First-principles data

LC-ωPBE run on calcite-type BFeO₃, geometry: r2SCAN+U finished: computed smallest direct gap = 9.10 eV
evGW0 run on δ-S₃Y₂, at the r2SCAN geometry finished: computed smallest direct gap = 3.08 eV [measured: band gap = 2.58 eV (monoclinic)]